| compound | case | functional | remark | ratio of the proton's diffusivity to the deuteron's (at 100 °C) | ratio of the proton's diffusivity to the deuteron's (at 200 °C) | ratio of the proton's diffusivity to the deuteron's (at 300 °C) | ratio of the proton's diffusivity to the deuteron's (at 400 °C) |
|---|---|---|---|---|---|---|---|
| interstitial H in amorphous In-Ga-Zn oxide (In:Ga:Zn = 10:1:1) | 177-atom sample no. 3 | r2SCAN + transition-state theory | a learned potential made the glass; not checked against measurements | 2.0 | 1.8 | 1.7 | 1.6 |
| interstitial H in amorphous InGaZnO4 (cooled at 3 K/ps) | 168-atom sample no. 8 | r2SCAN + transition-state theory | a learned potential made the glass; not checked against measurements | 1.1 | 1.1 | 1.1 | 1.1 |
| interstitial H in non-crystalline Ga2O3 | realization no. 6 of the 180-atom cell | r2SCAN + transition-state theory | a learned potential made the glass; not checked against measurements | 2.0 | 2.0 | 1.9 | 1.8 |
| interstitial H in amorphous In-Ga-O with an In/Ga atomic ratio of 1/1 | realization no. 7 of the 180-atom cell | r2SCAN + transition-state theory | a learned potential made the glass; not checked against measurements | 2.7 | 2.0 | 1.7 | 1.6 |
| interstitial H in amorphous In-Ga-Zn oxide (In:Ga:Zn = 1:3:6) | 154-atom sample no. 6 | r2SCAN + transition-state theory | a learned potential made the glass; not checked against measurements | 2.3 | 1.8 | 1.6 | 1.5 |
| interstitial H in amorphous In-Zn-O with an In/Zn atomic ratio of 2/1 | realization no. 4 of the 168-atom cell | r2SCAN + transition-state theory | a learned potential made the glass; not checked against measurements | 1.7 | 1.6 | 1.6 | 1.6 |
| a-In-Ga-Zn-O (In:Ga:Zn = 2:3:1) containing an H_i defect | realization no. 3 of the 174-atom cell | r2SCAN + transition-state theory | a learned potential made the glass; not checked against measurements | 4.1 | 2.7 | 2.1 | 1.9 |
| interstitial H in amorphous Ga-Zn-O with an Ga/Zn atomic ratio of 1/1 | realization no. 3 of the 162-atom cell | r2SCAN + transition-state theory | a learned potential made the glass; not checked against measurements | 1.9 | 1.7 | 1.6 | 1.5 |
| interstitial H in amorphous In2O3 | 180-atom sample no. 5 | r2SCAN + transition-state theory | a learned potential made the glass; not checked against measurements | 2.3 | 1.9 | 1.7 | 1.6 |
| a-In-Ga-Zn-O (In:Ga:Zn = 2:1:2) containing an H_i defect | realization no. 2 of the 161-atom cell | r2SCAN + transition-state theory | a learned potential made the glass; not checked against measurements | 1.3 | 1.4 | 1.4 | 1.3 |
| interstitial H in amorphous Ga-Zn-O with an Ga/Zn atomic ratio of 2/1 | realization no. 6 of the 168-atom cell | r2SCAN + transition-state theory | a learned potential made the glass; not checked against measurements | 2.0 | 1.9 | 1.7 | 1.6 |
| interstitial H in amorphous In-Ga-Zn oxide (In:Ga:Zn = 1:1:4) | 156-atom sample no. 5 | r2SCAN + transition-state theory | a learned potential made the glass; not checked against measurements | 2.1 | 1.7 | 1.6 | 1.5 |
| a-In-Ga-Zn-O (In:Ga:Zn = 1:1:2) containing an H_i defect | realization no. 4 of the 162-atom cell | r2SCAN + transition-state theory | a learned potential made the glass; not checked against measurements | 1.2 | 1.2 | 1.2 | 1.3 |
| interstitial H in amorphous In-Ga-Zn oxide (In:Ga:Zn = 2:1:1) | 171-atom sample no. 2 | r2SCAN + transition-state theory | a learned potential made the glass; not checked against measurements | 1.1 | 1.2 | 1.3 | 1.4 |
| interstitial H in amorphous In-Zn oxide (In:Zn = 1:1) | 162-atom sample no. 2 | r2SCAN + transition-state theory | a learned potential made the glass; not checked against measurements | 3.5 | 2.6 | 2.1 | 1.9 |
| interstitial H in amorphous In-Ga-Zn oxide (In:Ga:Zn = 2:1:3) | 162-atom sample no. 3 | r2SCAN + transition-state theory | a learned potential made the glass; not checked against measurements | 1.8 | 1.6 | 1.5 | 1.4 |
| interstitial H in amorphous In-Ga oxide (In:Ga = 3:1) | 180-atom sample no. 7 | r2SCAN + transition-state theory | a learned potential made the glass; not checked against measurements | 2.8 | 2.0 | 1.6 | 1.5 |
| a-In-Ga-Zn-O (In:Ga:Zn = 2:2:1) containing an H_i defect | realization no. 6 of the 168-atom cell | r2SCAN + transition-state theory | a learned potential made the glass; not checked against measurements | 1.4 | 1.6 | 1.6 | 1.5 |
| interstitial H in amorphous In-Zn-O with an In/Zn atomic ratio of 5/1 | realization no. 7 of the 174-atom cell | r2SCAN + transition-state theory | a learned potential made the glass; not checked against measurements | 3.3 | 2.5 | 2.1 | 1.9 |
| a-In-Ga-Zn-O (In:Ga:Zn = 1:4:1) containing an H_i defect | realization no. 6 of the 174-atom cell | r2SCAN + transition-state theory | a learned potential made the glass; not checked against measurements | 1.6 | 1.5 | 1.5 | 1.5 |
| interstitial H in amorphous In-Zn oxide (In:Zn = 1:2) | 156-atom sample no. 3 | r2SCAN + transition-state theory | a learned potential made the glass; not checked against measurements | 2.3 | 1.9 | 1.7 | 1.6 |